First-principles data

When an In atom (bonded to 6 O; 3.92 Å from the defect) at interstitial H (charge +1; as a hydroxyl; nearest metals In at 2.6 Å, In at 2.7 Å, Zn at 2.9 Å, In at 3.2 Å and In at 3.3 Å) in amorphous In-Ga-Zn oxide (In:Ga:Zn = 4:2:3) is calculated with HSE06 on r2SCAN geometries (remark: such values missed their lab check, which had only other elements; a learned potential made the glass), the ¹¹⁵In nuclear quadrupole coupling constant (C_Q) is -172 MHz.
When an O atom (bonded to 1 In, 1 Ga and 1 Zn; 3.05 Å from the defect) at an O vacancy holding one H (charge -1; as H on metal; the missing O was bonded to 2 Ga and 1 Zn; nearest metals Zn at 1.4 Å, Ga at 1.4 Å, Ga at 2.0 Å, Zn at 3.4 Å and Zn at 3.7 Å) in a-InGaZnO<sub>4</sub> cooled at a rate of 3 × 10¹² K/s is calculated with LAK on r2SCAN geometries (remark: such values missed their lab check; a learned potential made the glass; it may ionize in a larger cell; metals trap two of the electrons, and in HSE06 such forms are almost never as stable as charge +1), the ¹⁷O QCC (C_Q) is 3.08 MHz.
When chromium substituting for boron in zinc-blende BP (charge state +1, 2 unpaired electrons, free-carrier scattering neglected, defect concentration 1 × 10²⁰ cm⁻³) is calculated with PBEsol (partly with r2SCAN force constants) + T-matrix and Boltzmann transport (remark: the same calculation in r2SCAN missed its lab check on dopants that give free carriers; leaves out scattering by the defect's spin or reorientation; from a small supercell, whose images affect the defect strongly), the lattice thermal conductivity at 300 K with defect scattering from the mass difference only is 219 W/(m K) and the phonon thermal conductivity at 300 K with defect-induced force-constant changes but no mass difference is 177 W/(m K).
We ran HSE06 on r2SCAN+rVV10 geometries on a vacuum-separated ZrO<sub>2</sub> (100) slab containing 6 cation planes and constructed from the antipolar orthorhombic structure (space group Pbca) (indices based on a 10.1 × 5.3 × 5.1 Å unit cell, +1.5% in-plane biaxial strain, no adsorbates) (remark: not checked against measurements; the k-mesh can miss a band edge) and found that its electron affinity from the bulk CBM, averaged over both surfaces is 3.24 eV.
We ran RPBE on rescaled r2SCAN geometries on off-center N_Ni paired with off-center O_Ni in NiAl [Pm-3m] (structure type: CsCl, supercell size: 108 sites) (remark: not checked against measurements; may include binding to the vacancies beside the guests; the two sharing one site, which wasn't tried, may be lower; the interaction reaches far, so further shells and periodic images may matter) and found that its binding energy (most stable structure identified, positive for attraction and negative for repulsion) is 1.236 eV.
We ran transition-state theory on ωB97M-V//r2SCAN+rVV10 on HfCl4 adsorbed on a full inhibitor layer of pivalic acid (bound by tBuCOOH + NH2* → C5H9O2* + NH3; 3.4 per nm²) on amorphous Si3N4 with 4.3 NH2 and 4.3 NH per nm² (1.16 nm² cell, gas at 10 Pa) (remark: not checked against measurements; one patch of a glass that a learned potential made; the slab has a lower form; with estimated vibrations) and found that its log10 θ<sub>mol</sub>,eq (fractional, non-reactive) at 250 °C is -9.2.
When the bond-breaking step that turns adsorbed SiH<sub>2</sub>N(CH<sub>3</sub>)<sub>2</sub> into adsorbed SiHN(CH<sub>3</sub>)<sub>2</sub> plus hydrogen adatom on Co/Si-terminated CoSi(100) is calculated with RPBE//rev-vdW-DF2, the forward barrier E<sub>a</sub>,fwd, referenced to the adsorbed reactant is 0.33 eV.
When the beryllium–iron neutral-atom pair in isolation (zero of energy at infinitely separated atoms, lowest electronic state obtained) is calculated with scalar-relativistic r2SCAN (remark: not checked against measurements), the E<sub>int</sub> at R = 0.35 Å is 617.9 eV, the E<sub>int</sub> at R = 0.4 Å is 437.8 eV, the E<sub>int</sub> at R = 0.45 Å is 320.6 eV, the E<sub>int</sub> at R = 0.5 Å is 239.8 eV, the E<sub>int</sub> at R = 0.6 Å is 136.4 eV and the E<sub>int</sub> at R = 0.7 Å is 77.41 eV.
When interstitial C in Ir [Fm-3m] is calculated with r2SCAN + defect scattering theory (remark: spin-orbit coupling would change it), the Δρ<sub>0</sub>/c in the dilute limit is 2.08 μΩ cm per at.%.
We ran DFT-r2SCAN on germanium substituting for indium paired with silicon substituting for indium in bixbyite In<sub>2</sub>O<sub>3</sub> (charge state +2, at the In site coordinated by 6 O at 2.13–2.23 Å) (remark: such values missed their lab check) and found that its O 1s XPS binding energy shift from the pristine host (initial-state approximation, one atom 2.8 Å away from the defect center) is 0.78 eV, its O 1s XPS binding energy shift from the pristine host (initial-state approximation, one atom 3.3 Å away from the defect center) is 0.89 eV, its O 1s XPS binding energy shift from the pristine host (initial-state approximation, one atom 3.4 Å away from the defect center) is 0.88 eV, its O 1s XPS binding energy shift from the pristine host (initial-state approximation, one atom 3.5 Å away from the defect center) is 1.01 eV and its O 1s XPS binding energy shift from the pristine host (initial-state approximation, one atom 4.2 Å away from the defect center) is -0.15 eV.
We ran HSE06 on r2SCAN+rVV10 geometries on Pca2₁ HfO<sub>2</sub> with 3.12% Ba on cation sites, compensated by vacancies on 1.56% of O sites ((111) thin film, in-plane biaxial strain +1%, one Hf<sub>31</sub>BaO<sub>63</sub> quasirandom supercell, homogeneous ferroelectric switching along the Pbcm path in which O²⁻ penetrates the cation planes) (remark: not checked against measurements) and found that its ΔE<sub>sw</sub> (switching barrier) is 189.2 meV per formula unit.
We ran ωB97M-V with measured sublimation enthalpies on the reaction MoO2Br2(g) + 3/2 HCHO(g) → Mo(s) + 3/2 CO2(g) + 2 HBr(g) + 1/2 H2O(g) (remark: this method missed its lab check) and found that its heat of reaction at 298 K (ΔH) is -1.71 eV.
When polar orthorhombic Hf<sub>0.5</sub>Zr<sub>0.5</sub>O<sub>2</sub> (space group 29) with a cation-site Ce fraction of 6.25% ((001) layer under equibiaxial strain of +2%, one Hf<sub>15</sub>Zr<sub>15</sub>Ce<sub>2</sub>O<sub>64</sub> special quasi-random cell, domain-wall-free switching with interchange of spacer and polar sublayers) is calculated with HSE06 on r2SCAN+rVV10 geometries (remark: not checked against measurements; the path passes a structure below both polar states; may be too low, as this method's own top may lie elsewhere), the ΔE<sub>sw</sub> (switching barrier) is 6.8 meV per formula unit.
When the formation of atomic Cu and CH<sub>3</sub>I from CuI and CH<sub>3</sub> by gas-phase abstraction is calculated with ωB97M-V//ωB97X-D3(BJ) (remark: this method missed its lab check on activation energies; the saddle lies below the separated products), the enthalpy barrier at 298 K with respect to the free reactants on the doublet potential energy surface is 33.4 kJ/mol.
We ran r2SCAN-D4//ωB97X-D3(BJ) on the gas-phase dissociative ionization e⁻ + Ir(O2CH)2 → Ir(O2CH)⁺ + O2CH + 2 e⁻ (remark: not checked against measurements) and found that its thermochemical reaction threshold ΔE(0 K) is 13.02 eV.
When iron substituting for germanium in cristobalite-like GeSe<sub>2</sub> [I-42d] is calculated with r2SCAN+rVV10 with HSE06 band edges (remark: a further charge may be stable; this method missed its lab check), the highest stable charge state is 1 e and the minimum stable charge q<sub>min</sub> is -2 e.
We ran ωB97M-V//ωB97X-D3(BJ) on gaseous HfCp2(NH2)2 (name: diamidobis(cyclopentadienyl)hafnium) (remark: more diffuse functions might bind the anion more; the ion is at best metastable) and found that its Hf 5d component of the MO hosting the attached electron after geometry relaxation of the anion is 56 %, its C 2p component of the MO hosting the attached electron after geometry relaxation of the anion is 27 %, its H 1s component of the MO hosting the attached electron after geometry relaxation of the anion is 5 %, its excess-electron orbital weight outside the occupied free-atom shells (relaxed anion) is 7 % and its rms radius of the added electron's orbital at the anion equilibrium geometry is 2.1 Å.
We ran ωB97M-V//ωB97X-D3(BJ) on the Mo(CO)2⁺ + PF3 + 2e⁻ channel in electron ionization of gas-phase Mo(CO)2(PF3) (remark: not checked against measurements; far from the other functionals) and found that its thermochemical reaction threshold ΔE(0 K) is 8.94 eV.
We ran scalar-relativistic Hartree-Fock on the lutetium–tungsten neutral-atom pair in isolation (lowest-energy electronic solution found, head-on encounter, energy as E<sub>CM</sub>) (remark: not checked against measurements) and found that its distance of closest approach r<sub>0</sub> at E = 300 eV is 0.973 Å, its distance of closest approach r<sub>0</sub> at E = 1000 eV is 0.749 Å and its distance of closest approach r<sub>0</sub> at E = 3000 eV is 0.572 Å.
We ran DFT (LDA) on wurtzite Al<sub>0.75</sub>Sc<sub>0.25</sub>N:Zr with 18.8% cation-site substitution and 6.25% of cation sites vacant for charge compensation (stress-free, Al<sub>24</sub>Sc<sub>12</sub>Zr<sub>9</sub>N<sub>48</sub> SQS supercell, one configuration) (remark: the same calculation in HSE06 missed its lab check) and found that its calculated band-gap energy (counting any defect levels) is 1.64 eV.
We ran r2SCAN on HSE06 geometries on B on Si's site next to Ge on Si's site in alpha-quartz SiO2 [P3221] (charge +1, spin 1, about C1 symmetry, nucleus: O with 1 B at 1.41 Å and 1 Si at 1.66 Å, 2.2 Å from the atom with the most spin) (remark: HSE06, which gave the structure, may spread the hole too far; in a test radical the isotropic part was over 25% off the all-electron value) and found that its a<sub>iso</sub>(¹⁷O) is -30.9 MHz and its axial component of the ¹⁷O hyperfine tensor, (A∥ − A<sub>iso</sub>)/2 is -23.8 MHz.
We ran DFT-PBEsol on interstitial K in alpha-Al2O3 [R-3c] (in the lowest form on its migration path) (remark: a rival form or path lies close; not checked against measurements) and found that its relaxation volume in charge state +1 with the Fermi level at the valence band maximum is 24.7 Å^3 and its defect relaxation volume in charge state +1 at E<sub>F</sub> = E<sub>CBM</sub> is 32.9 Å^3.
We ran PBE0-D3(BJ) on gaseous PH2(iBu) and found that its molecular dipole moment is 1.39 D, its energy of the highest-lying occupied molecular orbital is -7.08 eV, its calculated E<sub>gap</sub> (HOMO-LUMO) is 6.83 eV, its zero-point energy (ZPE) is 367.2 kJ/mol, its standard absolute molar entropy, 298 K is 352 J/(mol K) and its strongest infrared absorption peak, harmonic wavenumber is 3038 1/cm.
When NiAs-type IrSb is calculated with r2SCAN + Boltzmann transport with electron-phonon scattering (remark: this method missed its lab check on Hall coefficients for a constant mean free path; the lattice has imaginary phonons at 295 K in one or more functionals), the ordinary R<sub>H</sub> (B ∥ a, B → 0, 295 K) is 0.818 ×10⁻¹⁰ m³/C, the initial slope dρ_H/dB of the ordinary Hall resistivity at 295 K for B ∥ c (negative if electron-like) is 2.04 ×10⁻¹⁰ m³/C, the direction-averaged initial slope dρ_H/dB of the ordinary Hall resistivity at 295 K (negative if electron-like) is 1.23 ×10⁻¹⁰ m³/C and the phonon-limited μ<sub>H</sub> at 295 K (from directional averages) is 5.4 cm2/V·s.